Simulation summary

amorphous Ga-Zn oxide (Ga:Zn = 1:5), Ga atom (bonded to 4 O; 2.85 Å from the defect) at an O vacancy (charge +2; the missing O was bonded to 2 Ga and 1 Zn; nearest metals Zn at 2.3 Å, Ga at 2.9 Å, Ga at 2.9 Å, Zn at 3.0 Å and Zn at 3.2 Å) / LAK on r2SCAN geometries (remark: such values missed their lab check; a learned potential made the glass; includes a lasting rearrangement of the glass) / ⁷¹Ga C_Q -14.9 MHz
amorphous oxide with a metal composition of In:Ga:Zn = 3:2:1, Ga atom (bonded to 4 O; 3.57 Å from the defect) at an O vacancy holding one H (charge +1; as H on metal; the missing O was bonded to 1 In, 1 Ga and 2 Zn; nearest metals In at 2.0 Å, Zn at 2.1 Å, Zn at 2.3 Å, Ga at 2.5 Å and In at 3.6 Å) / HSE06 on r2SCAN geometries (remark: such values missed their lab check; a learned potential made the glass; includes a lasting rearrangement of the glass) / ⁷¹Ga C_Q 15.4 MHz
amorphous In-Ga-O with In:Ga = 1:5, Ga atom (bonded to 5 O at 1.87 to 2.14 Å), quenched sample no. 3, free of defects / HSE06 on r2SCAN geometries (remark: such values missed their lab check; a learned potential made the glass) / ⁷¹Ga C_Q -19.6 MHz
amorphous Ga-Zn-O with Ga:Zn = 1:1, Ga atom (bonded to 4 O; 3.59 Å from the defect) at an O vacancy (charge 0; the missing O was bonded to 2 Ga and 1 Zn; nearest metals Ga at 1.6 Å, Zn at 1.7 Å, Ga at 2.8 Å, Zn at 3.0 Å and Ga at 3.2 Å) / LAK on r2SCAN geometries (remark: such values missed their lab check; a learned potential made the glass) / ⁷¹Ga C_Q -14.5 MHz
amorphous Ga-Zn-O with Ga:Zn = 5:1, Ga atom (bonded to 4 O; 3.83 Å from the defect) at an O vacancy with one H 2.2 Å away (charge -1; as H on metal; the missing O was bonded to 2 Ga and 1 Zn; the metals nearest to the vacant site are Ga at 1.6 Å, Ga at 1.7 Å, Zn at 2.4 Å, Ga at 3.0 Å and Ga at 3.1 Å) / LAK on r2SCAN geometries (remark: such values missed their lab check; a learned potential made the glass; metals trap two of the electrons) / ⁷¹Ga C_Q 16.4 MHz
amorphous In-Ga-Zn oxide (In:Ga:Zn = 2:1:1), Ga atom (bonded to 4 O; 3.83 Å from the defect) at interstitial H (charge -1; as H on metal; nearest metals In at 1.8 Å, In at 2.7 Å, Zn at 2.8 Å, Zn at 2.9 Å and Zn at 3.5 Å) / HSE06 on r2SCAN geometries (remark: such values missed their lab check; a learned potential made the glass; usually not the lowest form at this charge; the sign means little, as η is near 1) / ⁷¹Ga C_Q 17.3 MHz
amorphous oxide with a metal composition of In:Ga:Zn = 1:1:2, Ga atom (bonded to 4 O; 3.97 Å from the defect) at interstitial H (charge -1; as a hydroxyl; nearest metals Zn at 2.5 Å, Ga at 2.5 Å, Zn at 2.6 Å, Ga at 2.7 Å and Zn at 2.8 Å) / DFT (r2SCAN) (remark: such values missed their lab check; a learned potential made the glass; metals trap two of the electrons, and in HSE06 such forms are almost never as stable as charge +1; includes a lasting rearrangement of the glass) / ⁷¹Ga C_Q 13.0 MHz / EFG tensor asymmetry 0.57
amorphous Ga2O3, Ga atom (with a share of the trapped electrons; neighbours O at 1.88, 1.97, 1.97 and 2.19 Å; nearest metal Ga at 2.41 Å; 3.28 Å from the defect) at interstitial H (charge -1; as a hydroxyl; nearest metals Ga at 2.4 Å, Ga at 2.5 Å, Ga at 2.7 Å, Ga at 3.3 Å and Ga at 3.3 Å) / DFT (r2SCAN) (remark: such values missed their lab check; a learned potential made the glass; metals trap two of the electrons; includes a lasting rearrangement of the glass) / ⁷¹Ga C_Q -27.3 MHz / EFG tensor asymmetry 0.37
amorphous In-Ga oxide (In:Ga = 1:2), Ga atom (bonded to 4 O; to 5 O without the defect; 2.47 Å from the defect) at interstitial H (charge -1; as a hydroxyl; nearest metals Ga at 2.4 Å, Ga at 2.5 Å, Ga at 2.5 Å, In at 2.9 Å and Ga at 3.2 Å) / HSE06 on r2SCAN geometries (remark: such values missed their lab check; a learned potential made the glass; metals trap two of the electrons, and in HSE06 such forms are almost never as stable as charge +1; the sign means little, as η is near 1) / ⁷¹Ga C_Q 17.0 MHz
amorphous oxide with a metal composition of In:Ga:Zn = 1:4:1, Ga atom (bonded to 6 O at 1.90 to 2.21 Å), quenched sample no. 8, free of defects / DFT (r2SCAN) (remark: such values missed their lab check; a learned potential made the glass) / ⁷¹Ga C_Q 26.1 MHz / EFG tensor asymmetry 0.17
amorphous Ga-Zn-O with Ga:Zn = 1:2, Ga atom (bonded to 4 O; 3.62 Å from the defect) at an O vacancy holding one H (charge -1; as H on metal; the missing O was bonded to 1 Ga and 3 Zn; nearest metals Ga at 1.7 Å, Zn at 1.9 Å, Zn at 2.1 Å, Zn at 2.3 Å and Ga at 3.5 Å) / DFT (r2SCAN) (remark: such values missed their lab check; a learned potential made the glass; metals trap two of the electrons, and in HSE06 such forms are almost never as stable as charge +1) / ⁷¹Ga C_Q 14.0 MHz / EFG tensor asymmetry 0.79
amorphous Ga-Zn oxide (Ga:Zn = 2:1), Ga atom (bonded to 4 O; 3.30 Å from the defect) at an O vacancy (charge +2; the missing O was bonded to 2 Ga and 1 Zn; nearest metals Zn at 1.7 Å, Ga at 2.2 Å, Ga at 2.6 Å, Ga at 3.1 Å and Zn at 3.1 Å) / DFT (r2SCAN) (remark: such values missed their lab check; a learned potential made the glass; includes a lasting rearrangement of the glass) / ⁷¹Ga C_Q 19.2 MHz / EFG tensor asymmetry 0.60
a-InGaZnO4 cooled at a rate of 3 × 10¹² K/s, Ga atom (bonded to 4 O; 3.31 Å from the defect) at an O vacancy (charge +2; the missing O was bonded to 2 In and 1 Ga; nearest metals In at 2.0 Å, Ga at 2.1 Å, Ga at 2.5 Å, In at 2.7 Å and Ga at 3.3 Å) / LAK on r2SCAN geometries (remark: such values missed their lab check; a learned potential made the glass) / ⁷¹Ga C_Q 12.0 MHz
amorphous oxide with a metal composition of In:Ga:Zn = 2:1:3, Ga atom (bonded to 4 O; 3.98 Å from the defect) at interstitial H (charge -1; as H on metal; nearest metals In at 1.9 Å, In at 2.0 Å, In at 3.0 Å, Zn at 3.5 Å and Zn at 3.6 Å) / HSE06 on r2SCAN geometries (remark: such values missed their lab check; a learned potential made the glass; usually not the lowest form at this charge; includes a lasting rearrangement of the glass) / ⁷¹Ga C_Q -13.7 MHz
amorphous oxide with a metal composition of In:Ga:Zn = 1:2:1, Ga atom (bonded to 4 O at 1.82 to 1.89 Å) (the 2nd highest in coupling of 3 such), quenched sample no. 6, free of defects / DFT (r2SCAN) (remark: such values missed their lab check; a learned potential made the glass) / ⁷¹Ga C_Q 13.7 MHz / EFG tensor asymmetry 0.60
amorphous In-Ga oxide (In:Ga = 1:1), Ga atom (bonded to 4 O; 3.45 Å from the defect) at interstitial H (charge -1; as a hydroxyl; nearest metals Ga at 2.3 Å, Ga at 2.6 Å, In at 2.6 Å, In at 2.9 Å and Ga at 3.1 Å) / HSE06 on r2SCAN geometries (remark: such values missed their lab check; a learned potential made the glass; metals trap two of the electrons, and in HSE06 such forms are almost never as stable as charge +1; includes a lasting rearrangement of the glass) / ⁷¹Ga C_Q -11.5 MHz